{"formula": "Mg2Ge2PBiAs2", "sg": "C2", "xc": "MS2", "remark": "doubtful: it includes the strain energy of another functional's geometry", "mixing energy relative to Mg2Ge2PAs3 and Mg2Ge2PBi3 in the C2 structure [meV per atom]": 14.45}